DFT-r2SCAN run on Ag2SrY (Amm2) finished: colour CIELAB (L*) = 80, colour CIELAB (a*) = 1, colour CIELAB (b*) = 10, colour CIELAB (C*) = 10
DFT-r2SCAN run on Rh5RuTa4 (P-1), Mössbauer hyperfine parameters of 99Ru finished: isomer shift against Ru metal (Ru) = 0.01 mm/s, quadrupole coupling (Ru) = 0.28 mm/s, field gradient Vzz (Ru) = 3.61 ×10²¹ V/m², field gradient's asymmetry (Ru) = 0.88
r2SCAN+rVV10 run on C11H13N3O3 (P-1) finished: computed least direct gap = 4.17 eV
DFT-r2SCAN run on Ag7Ba2Ga2 (C2/m) finished: interband ε2 (3 eV) = 5.5, interband ε2 (5 eV) = 4.5